Computed values

We ran PET-MAD-S 1.6 (machine-learned potential) on Nb$_2$TaAu$_2$ (space group I4/mmm) and found that its min. optical phonon freq. at Γ (imag. as negative) is 90.70 cm^-1. Measurements on FeB (Pnma) find a saturation moment per atom of 0.56 μB (extrapolated to 0 K). When FeB (space group Cmcm) (spins parallel) is calculated with PBEsol+SOC, the magnetic moment per atom is 0.6 Bohr magnetons per atom. We ran DFT-PBEsol on Ta$_8$NiC$_4$S$_8$ (space group R-3m) (+0.5% equibiaxial strain in (0001)) and found that its unit-cell edge length a is 6.557 Å, its unit-cell edge length c is 24.98 Å, its density is 9.700 g/cm^3, its average nearest-neighbor distance ⟨d$_{NN}$⟩ is 2.286 Å, its d$_{min}$(S–first shell) is 2.353 Å and its distance from S to its farthest first-shell neighbor is 2.517 Å. When Ge$_2$Si$_{11}$C (space group Imm2) is calculated with PET-OMat-S (machine-learned potential), the elastic Debye temperature θ$_D$ is 563.4 K. We ran vdW-DF2 on MnIr2Ge (space group Fm-3m) and found that its magnetic moment per atom is 1.2 Bohr magnetons per atom. We ran r²SCAN+D3(BJ) on C$_{20}$H$_{16}$Br$_4$InS$_8$Se$_8$ (space group P-1) (at a pressure of 1 GPa) and found that its theoretical band gap E$_g$ is 0.0 eV. We ran DFT-PBEsol on Ca$_3$In$_2$O$_6$ (space group I4/mmm) (at a pressure of 12 GPa) and found that its median energy of optical transitions is 7.511 eV. When Au$_9$Li (space group Pmmm) is calculated with optB88-vdW, the DOS within ~0.2 eV of E$_F$ is 0.276 states/eV per atom. We ran HISS on Ag$_2$Zn$_2$AlGaSe$_6$ (space group P1) (-3% uniaxial strain parallel to [010]) and found that its theoretical band gap E$_g$ is 1.7 eV. When LaZnIn (space group P6$_3$mc) is calculated with DFT-PBEsol, the heat of formation is -0.5 eV/atom. When C$_2$H$_4$Sb$_4$ (space group P2$_1$/c) (-2% equibiaxial strain in (010)) is calculated with r²SCAN+D3(BJ), the distance from C to its farthest first-shell neighbor is 2.275 Å and the out-of-plane strain ε$_⊥$ for the (010) orientation is 1.364 %. Measurements on LiTaO3 (R3c) find a band gap of 4.7 eV. We ran PBEsol0 on ferroelectric LiTaO$_3$ (space group R3c) and found that its theoretical band gap E$_g$ is 6.0 eV. When Zr$_3$TaGa$_2$ (space group P-3m1) is calculated with PET-OMat-S (machine-learned potential), the heat of formation is -0.4 eV/atom. We ran DFT-PBEsol on Lu3Ga2Al2N7 (space group R3m) and found that its heat of formation is -1.1 eV/atom. When Ba$_2$Mg$_4$PbSn$_3$ (space group P-4m2) is calculated with PET-OMat-S (machine-learned potential), the V/N is 30 Å3/atom. We ran DFT-PBEsol on Pt$_7$Ni$_5$ (space group Pmm2) (+1% equibiaxial strain in (010)) and found that its V/N is 13 Å3/atom.